- amorphous Ga-Zn-O with Ga:Zn = 1:5, O atom (bonded to 4 Zn; 3.82 Å from the defect) at interstitial H (charge +1; as a hydroxyl; nearest metals Zn at 2.3 Å, Zn at 2.5 Å, Zn at 2.5 Å, Zn at 2.6 Å and Zn at 2.7 Å): HSE06 on r2SCAN geometries (remark: such values missed their lab check; a learned potential made the glass; the sign means little, as η is near 1) ¹⁷O C_Q -2.04 MHz